Computed values

We ran r²SCAN+rVV10 on the initially clean, siloxane-terminated α-quartz SiO₂(0001) surface after adsorption of 1.4 HCl molecules per nm² (A = 1.44 nm² per surface cell) (remark: a rebuilt layer, which a real surface needn't reach) and found that its q_H from Bader charge analysis, averaged over added H with 1 O in the first coordination shell is 0.64 e and its mean H-O bond length for added H bonded to 1 O is 0.972 Å.

We ran DFT (r2SCAN) on an In atom (neighbours O at 2.14, 2.14, 2.19, 2.19, 2.25 and 2.29 Å; nearest metal Ga at 3.20 Å; 4.66 Å from the defect) at an O vacancy (charge +1; the missing O was bonded to 1 In and 2 Ga; nearest metals Ga at 1.8 Å, Ga at 2.1 Å, In at 2.6 Å, Ga at 3.3 Å and Zn at 3.6 Å) in amorphous InGaZnO_x (In/Ga/Zn molar ratio 3/2/1) (remark: a learned potential made the glass; it may ionize in a larger cell; this form is never the stable one in HSE06) and found that its integrated s spin density within the atom's PAW sphere is 0.004 electrons, its np↑ − np↓ within the atomic PAW sphere is 0.001 electrons and its d spin density integrated over the atom's PAW sphere is 0.000 electrons.

We ran r²SCAN+rVV10//rev-vdW-DF2 on the reaction SiH3OC(CH3)(CHC(CH3)(O))* → SiH2OC(CH3)(CHC(CH3)(O))* + H* on Mo(110) (remark: the same calculation in rev-vdW-DF2 missed its lab check; it probably has a faster way to split) and found that its saddle-point energy with respect to the gaseous reactant is -4.82 eV.

We ran transition-state theory on HSE06-D3(BJ)//r²SCAN+rVV10 on the etch step (*Si)3Si(CH3) + H2O(g) → (*Si)2Si(CH3)(OH) + *SiH (H2O breaking the Si-Si back bond) on CH₃-terminated Si(111) (one CH₃ per top-layer Si) (1.15 nm² slab model) (remark: r2SCAN+rVV10 missed its lab check on barriers) and found that its log10 of the rate of passage through the TS in s⁻¹ per free site from the gas-phase reactant at 1 Torr and 25 °C is -43.8, its log10 of the rate of passage through the TS in s⁻¹ per free site from the gas-phase reactant at 1 Torr and 250 °C is -24.2, its log10 of the rate of passage through the TS in s⁻¹ per free site from the gas-phase reactant at 1 Torr and 600 °C is -13.7 and its log10 of the elementary-step rate constant in s⁻¹ from the adsorbed state at T = 25 °C is -37.2.

When clean Si-Co-Si trilayer-terminated CoSi₂(111) with adsorbed SF₄ (coverage 0.91 per nm², reacted: split into SF (on Co and Si) and 3 × F (on Si), 3 S-F bonds opened) is calculated with r²SCAN+rVV10 (remark: not checked against measurements; other products may be lower), the reactive adsorption energy E_ads vs. gas-phase adsorbate (more negative = stronger binding) is -7.48 eV.

We ran HSE06 on r²SCAN geometries on an O atom (bonded to 1 In and 3 Zn; 2.54 Å from the defect) at interstitial H (charge -1; as a hydroxyl; nearest metals Zn at 2.2 Å, Zn at 2.3 Å, Zn at 2.4 Å, Zn at 2.6 Å and In at 2.8 Å) in amorphous indium-zinc oxide (1:3 In:Zn) (remark: such values missed their lab check; a learned potential made the glass; it may ionize in a larger cell; metals trap two of the electrons, and in HSE06 such forms are almost never as stable as charge +1) and found that its C_Q (e²qQ/h) of ¹⁷O is 2.82 MHz.

We ran ωB97M-V//ωB97X-D3(BJ) on the gas-phase ion-pair formation e⁻ + CF3COMe → CF3C(O)CH2⁺ (rearranged) + H⁻ + e⁻ (parent molecule: 1,1,1-trifluoroacetone) (remark: not checked against measurements) and found that its 0 K thermochemical threshold energy is 12.90 eV.

When the aqueous cleavage of the Ge-S bond of Ge(OH)3-SGeH3 (a cluster model of sulfur-passivated germanium) by HF (3 further explicit waters, etchant at 1 mol/L, associative path) is calculated with PBE0-D3(BJ)/SMD//B3LYP-D4 (remark: this method missed its lab check; the change with temperature is unreliable; a lower path may exist), the per-bond log10 TST rate (rate in s⁻¹) for 1 M etchant at T = 80 °C is 0.0.

We ran r²SCAN + defect scattering theory on antimony on a lattice site in copper (Fm3̄m, cubic) and found that its residual resistivity per atomic percent in the dilute limit is 4.72 μΩ cm per at.%.

We ran a collision-limit estimate on PBE0-D3(BJ) on the gas-phase reaction AlBr3(C2H4) → AlBr3 + C2H4 (remark: not checked against measurements) and found that its common logarithm of an upper bound on the high-pressure-limit rate constant in s⁻¹ at 200 °C is 11.0, its common logarithm of an upper bound on the high-pressure-limit rate constant in s⁻¹ at 300 °C is 12.0 and its common logarithm of an upper bound on the high-pressure-limit rate constant in s⁻¹ at 400 °C is 12.7.

When the reaction [C4H7O2]* + Ru(EtCp)2 → EtCp* + [C4H7O2]Ru(EtCp) (Ru(EtCp)2 = bis(ethylcyclopentadienyl)ruthenium) at a full inhibitor layer of butanoic acid (bound by nPrCOOH + NH2* → C4H7O2* + NH3; 4.3 per nm²) on amorphous Si3N4 with 4.3 NH2 and 4.3 NH per nm² (1.16 nm² cell, gas at 10 Pa) is calculated with transition-state theory on rev-vdW-DF2//r²SCAN+rVV10 (remark: not checked against measurements; from a constrained structure, not a true saddle; its edge-sharing tetrahedra may be unusually reactive; one patch of a glass that a learned potential made; the final products' energy is unknown; the slab has a lower form; with estimated vibrations), the log₁₀ of the net reaction rate per surface site (s⁻¹) at 150 °C, side reactions ignored is -92.3, the log₁₀ of the net reaction rate per surface site (s⁻¹) at 250 °C, side reactions ignored is -74.9 and the log₁₀ of the net reaction rate per surface site (s⁻¹) at 350 °C, side reactions ignored is -63.1.

When gaseous ReBr⁻ (sextet, anion of: rhenium monobromide) is calculated with ωB97X-D3(BJ), the Re Hirshfeld charge is -0.51 e, the Br Hirshfeld charge is -0.49 e, the net Hirshfeld spin population at the Re site is 4.82 and the net Hirshfeld spin population at the Br site is 0.18.

We ran PBE0-D3(BJ) on the gas-phase reaction GeCl3(O2CH) → GeHCl3 + CO2 (remark: not checked against measurements) and found that its single-step barrier height in enthalpy at 298 K is 187.4 kJ mol⁻¹ and its STS − S_reactants at 298 K and 1 bar, single step is -5 J/(mol K).

We ran non-spin-polarized r²SCAN+rVV10//rev-vdW-DF2 in VASP on splitting of AlH₂Br* into AlHBr* and H* on the Al₃Sc(111) facet (remark: the same calculation in rev-vdW-DF2 missed its lab check; these minima needn't be the lowest) and found that its Ea (forward, from the last local minimum before the TS) is -0.008 eV and its reverse barrier from the local minimum just after the transition state is 0.189 eV.

When one impact of a neutral 42 eV Ar atom on (0001) graphite surface (projectile launched perpendicular to the surface, aimed to miss one top-layer carbon atom by 0.70 Å and another by 0.72 Å, 0 K target, depths taken from the highest host atom, negative above it) is calculated with r²SCAN molecular dynamics (remark: one trajectory, not a mean), the slab kinetic energy at 63.3 fs is 12.44 eV, the slab kinetic energy at 84.9 fs is 17.92 eV, the slab kinetic energy at 97.4 fs is 14.69 eV, the slab kinetic energy at 108.5 fs is 12.55 eV, the slab kinetic energy at 119.3 fs is 17.25 eV and the slab kinetic energy at 130.5 fs is 14.05 eV.

We ran DFT (r2SCAN) on an O atom (neighbours Ga at 1.92 Å (which has 3 O), Zn at 2.01 Å (5 O), Zn at 2.07 Å (4 O), In at 2.26 Å (6 O); 3.02 Å from the defect) at an O vacancy holding one H (charge 0; as H on metal; the missing O was bonded to 1 In, 1 Ga and 1 Zn; nearest metals Zn at 1.8 Å, Ga at 1.8 Å, In at 2.5 Å, Ga at 3.1 Å and Zn at 3.2 Å) in amorphous InGaZnO_x (In/Ga/Zn molar ratio 1/3/2) (remark: not checked against measurements; a learned potential made the glass; this form is never the stable one in HSE06) and found that its contact hyperfine parameter for O-17 is -60.4 MHz, its oxygen-17 principal hyperfine parameter A of smallest magnitude is -50.2 MHz, its oxygen-17 principal hyperfine parameter A of intermediate magnitude is -50.4 MHz and its ¹⁷O HFC tensor principal value of greatest magnitude is -80.7 MHz.

We ran RPBE//rev-vdW-DF2 on N₂ on Co(0001) (remark: the same calculation in rev-vdW-DF2 missed its lab check) and found that its energy of adsorption (negative = exothermic) is -0.12 eV and its reaction energy of formation from gaseous NH₃ and gaseous H₂ is 1.49 eV.

We ran rev-vdW-DF2 on *CH₃C(CH₃)NCHC → *CH₃C(CH₂)NCHC + *H on NiSi₂(111) (Si-terminated) (remark: this method missed its lab check) and found that its Ea from the adsorbed reactant is 0.57 eV.

We ran hybrid DFT (HSE06) on TlCu₂S₂ (I4/mmm, tetragonal) (DFT-r2SCAN optimised crystal structure) and found that its ballistic-limit conductance per cross-sectional area, current crossing the (001) plane is 0.167 ×10¹⁵ S/m², its ballistic-limit conductance per cross-sectional area, current crossing the (100) plane is 0.415 ×10¹⁵ S/m², its ballistic-limit conductance per cross-sectional area, current crossing the (110) plane is 0.394 ×10¹⁵ S/m², its ballistic-limit conductance per cross-sectional area, current crossing the (101) plane is 0.403 ×10¹⁵ S/m² and its ballistic-limit conductance per cross-sectional area, current crossing the (111) plane is 0.390 ×10¹⁵ S/m².

We ran HSE06 on r²SCAN geometries on an O atom (bonded to 2 In and 1 Ga; 2.99 Å from the defect) at an O vacancy (charge +2; the missing O was bonded to 1 In, 1 Ga and 1 Zn; nearest metals In at 1.9 Å, Zn at 2.0 Å, Ga at 2.5 Å, Ga at 3.1 Å and Ga at 3.3 Å) in non-crystalline InGaZnO₄ formed by cooling at 270 kelvin per picosecond (remark: such values missed their lab check; a learned potential made the glass; the sign means little, as η is near 1) and found that its C_Q (e²qQ/h) of ¹⁷O is 4.91 MHz.

We ran r²SCAN+rVV10//rev-vdW-DF2 on the surface reaction CH₂CHCH₂(ads) + O(ads) → CH₂CHCH(ads) + OH(ads) on Ir(111) (remark: not checked against measurements) and found that its ΔE of reaction with adsorbates at infinite separation is 0.11 eV.

When the gas-phase dissociative electron attachment e⁻ + Zn(SMe) → Zn + SMe⁻ is calculated with ωB97M-V//ωB97X-D3(BJ) (remark: not checked against measurements), the 0 K thermochemical threshold energy is -0.89 eV.

When the metal atom (of those within 4 Å) whose 1s level changes most at interstitial H (charge +1) in amorphous In-Ga-Zn oxide (In:Ga:Zn = 1:2:1) is calculated with LAK on r²SCAN geometries (remark: such values missed their lab check, which had only other elements; a learned potential made the glass; some sites include a lasting rearrangement of the glass), the mean absolute ¹¹⁵In NQCC (C_Q) for 5 sites occupied by In is 259 MHz, the smallest absolute ¹¹⁵In quadrupole coupling constant C_Q among 5 sites where the atom is In is 147 MHz, the highest absolute value of C_Q(¹¹⁵In) across 5 sites occupied by indium is 401 MHz and the ¹¹⁵In NQCC (C_Q) magnitude scatter (1σ, N = 5 In sites) is 103 MHz.

We ran LAK on PdH (Fm-3m) (r2SCAN structure) (remark: the lattice has imaginary phonons at 295 K in one or more functionals) and found that its ballistic-limit conductance per cross-sectional area, current crossing the (001) plane is 0.830 ×10¹⁵ S/m², its ballistic-limit conductance per cross-sectional area, current crossing the (110) plane is 0.839 ×10¹⁵ S/m² and its ballistic-limit conductance per cross-sectional area, current crossing the (111) plane is 0.824 ×10¹⁵ S/m².